Calculated properties

r²SCAN run on n = 2 Ruddlesden–Popper Sr₃Ti₂O₇ finished: NN Ti–O separation = 1.95 angstrom, NN Sr–O separation = 2.48 angstrom